Computed values

| Compound | Space group | Case | Method | Surface energy [J/m²] |
|---|---|---|---|---|
| MgZnO2 | P4/mmm | (110) surface, 8.5 Å film | PBEsol+D3(BJ) | 1.55 |